First-principles data

Task: estimate the r2SCAN meta-GGA result for SrCoSb2S5 (I4/mcm).
Answer: net magnetic moment μ 0.00 μB per atom

Task: estimate the r²SCAN+rVV10 result for Au4PCl (P-1).
Answer: net magnetic moment μ 0.00 μB per atom

Q: What does r2SCAN meta-GGA give for GeSi3O8 (Cc)?
A: The net magnetic moment μ is 0.00 μB per atom.

Q: What does r²SCAN+rVV10 give for Ta3Te5 (P21/m)?
A: The net magnetic moment μ is 0.00 μB per atom.

Q: What does r2SCAN meta-GGA give for Ti2VAl (P42/mmc) (remark: the magnetic order is undecided)?
A: The net magnetic moment μ is 0.09 μB per atom.

Q: What does r2SCAN meta-GGA give for dititanium carbide (P42/mnm)?
A: The net magnetic moment μ is 0.00 μB per atom.

Task: estimate the r²SCAN+rVV10 result for fluorite-type tin dioxide.
Answer: net magnetic moment μ 0.00 μB per atom

Task: estimate the r²SCAN+rVV10 result for NiCu2GeP4 (Cm).
Answer: net magnetic moment μ 0.00 μB per atom

Task: estimate the r2SCAN meta-GGA result for ScTiPt2 (Pmmn).
Answer: net magnetic moment μ 0.00 μB per atom

Q: What does r2SCAN meta-GGA give for YIn3N4 (Pnma)?
A: The net magnetic moment μ is 0.00 μB per atom.

Task: estimate the r2SCAN meta-GGA result for TiPd3Si3 (Immm).
Answer: net magnetic moment μ 0.00 μB per atom

Q: What does r2SCAN meta-GGA give for Sc2Zr (Cmcm) (remark: the magnetic order is undecided)?
A: The net magnetic moment μ is 0.20 μB per atom.

Task: estimate the r2SCAN meta-GGA result for BaMg2Te3 (Cmcm).
Answer: net magnetic moment μ 0.00 μB per atom

Task: estimate the r2SCAN meta-GGA result for Ta2NbC3 (Immm).
Answer: net magnetic moment μ 0.00 μB per atom

Task: estimate the r2SCAN meta-GGA result for MgGe(BO3)2 (R-3).
Answer: net magnetic moment μ 0.00 μB per atom

Q: What does r2SCAN meta-GGA give for Tl2Se2O7 (P1)?
A: The net magnetic moment μ is 0.00 μB per atom.

Q: What does r2SCAN meta-GGA give for CoNi3Be4 (Cmmm)?
A: The net magnetic moment μ is 0.00 μB per atom.

Q: What does r2SCAN meta-GGA give for Li6LaAs3 (P63mc)?
A: The net magnetic moment μ is 0.00 μB per atom.

Q: What does r²SCAN+rVV10 give for ScAlZrSe5 (Pm)?
A: The net magnetic moment μ is 0.00 μB per atom.

Task: estimate the r2SCAN meta-GGA result for dihafnium silicide (I4/mcm).
Answer: net magnetic moment μ 0.00 μB per atom

Q: What does r2SCAN meta-GGA give for Hf3Pd4Ge (Im-3m)?
A: The net magnetic moment μ is 0.00 μB per atom.

Q: What does r²SCAN+rVV10 give for tin telluride (R-3m)?
A: The net magnetic moment μ is 0.00 μB per atom.

Q: What does r²SCAN+rVV10 give for Cu2VS2 (P-3m1)?
A: The net magnetic moment μ is 0.00 μB per atom.

Task: estimate the r²SCAN+rVV10 result for MnPt2AsF3 (P-1) (remark: the magnetic order is undecided).
Answer: net magnetic moment μ 0.60 μB per atom

Q: What does r²SCAN+rVV10 give for MgCd2TeSe2 (I-4m2)?
A: The net magnetic moment μ is 0.00 μB per atom.

Task: estimate the r2SCAN meta-GGA result for SrLaCrRuO6 (P21).
Answer: net magnetic moment μ 0.00 μB per atom

Q: What does r²SCAN+rVV10 give for Sb3S4 (Pnma)?
A: The net magnetic moment μ is 0.00 μB per atom.

Task: estimate the r²SCAN+U+rVV10 result for trivanadium heptoxide (P21/m) (remark: the magnetic order is undecided).
Answer: net magnetic moment μ 0.10 μB per atom

Q: What does r²SCAN+rVV10 give for TaCO4 (P21/c)?
A: The net magnetic moment μ is 0.00 μB per atom.

Task: estimate the r2SCAN meta-GGA result for Fe2Rh (Pmma).
Answer: net magnetic moment μ 2.33 μB per atom

Task: estimate the r2SCAN meta-GGA result for LuMoGe (Pnma).
Answer: net magnetic moment μ 0.00 μB per atom

Task: estimate the r²SCAN+U result for NiOs2O6 (R3).
Answer: net magnetic moment μ 0.22 μB per atom